Computed values

## Si(111), with one H on each top Si atom, then modified (added HCl: 1.7 per nm²), recoil ejection of SiH2 from the surface, kick along the outward normal to the group SiH2 as a whole, which has 2 Si-Si bonds to the surface and whose Si lies 0.93 Å below the highest atom, 1.15 nm² cell at 0 K
r2SCAN+rVV10 on r2SCAN geometries results
remark: the same calculation in r2SCAN missed its lab check on differences between elements' cohesive energies
single-point removal energy of neutral SiH2 with no geometry optimization: 5.07 eV